| Formula | System | Functional | Remark | Adsorbate binding energy Eb (more negative = stronger binding) [eV] |
|---|---|---|---|---|
| bis(1-dimethylamino-2-methyl-2-propoxo)tin adsorbed on α-cristobalite SiO2(101) with 4.9 single silanols per nm² | not dissociated, surface concentration 0.61E14 cm-2 | ωB97M-V//r2SCAN+rVV10 | the same calculation in r2SCAN+rVV10 missed its lab check; partly dissociated, with a bond stretched by over 18% | -1.45 |